DFT results

crystal  symmetry  functional  result
tetragonal LaRh4Sn6  No. 121  r²SCAN  total DOS at the Fermi energy calculated with SOC 0.34 per eV per atom
TaNb2W  P4/mmm  r²SCAN  total DOS at the Fermi energy calculated with SOC 1.08 per eV per atom; cohesive energy E_c including the spin-orbit interaction 6.96 eV/atom
Zr3IrS  Cmcm  r²SCAN  total DOS at the Fermi energy calculated with SOC 0.40 per eV per atom; cohesive energy E_c including the spin-orbit interaction 6.41 eV/atom
tetragonal RhPd2Pt  No. 123  r²SCAN  total DOS at the Fermi energy calculated with SOC 1.42 per eV per atom
Y3IrB7  Cmcm  r²SCAN  total DOS at the Fermi energy calculated with SOC 0.21 per eV per atom; cohesive energy E_c including the spin-orbit interaction 6.30 eV/atom
rhombohedral PbSn2As2  No. 166  r2SCAN+rVV10  total DOS at the Fermi energy calculated with SOC 0.30 per eV per atom
rhombohedral LaPt2In  No. 166  r²SCAN  total DOS at the Fermi energy calculated with SOC 0.46 per eV per atom
Sc4Au3Sn  R-3m  r²SCAN  total DOS at the Fermi energy calculated with SOC 0.53 per eV per atom
tetragonal Sc4HfIn5  No. 123  r²SCAN  total DOS at the Fermi energy calculated with SOC 0.50 per eV per atom
IrAu2Sn6  Immm  r²SCAN  total DOS at the Fermi energy calculated with SOC 0.42 per eV per atom
orthorhombic YMg2Sn3  No. 65  r²SCAN  total DOS at the Fermi energy calculated with SOC 0.40 per eV per atom
tetragonal Zr2AuGa  No. 123  r²SCAN  total DOS at the Fermi energy calculated with SOC 0.83 per eV per atom
PtSc6S4  Cmcm  r²SCAN  total DOS at the Fermi energy calculated with SOC 0.45 per eV per atom; cohesive energy E_c including the spin-orbit interaction 5.54 eV/atom
orthorhombic Sr3Al2Sn2  No. 71  r²SCAN  total DOS at the Fermi energy calculated with SOC 0.28 per eV per atom
tetragonal Co3Ni12Pt  No. 123  r²SCAN  total DOS at the Fermi energy calculated with SOC 1.09 per eV per atom; cohesive energy E_c including the spin-orbit interaction 4.62 eV/atom
cubic Hf2FeCu  No. 225  r²SCAN  total DOS at the Fermi energy calculated with SOC 0.60 per eV per atom; cohesive energy E_c including the spin-orbit interaction 5.26 eV/atom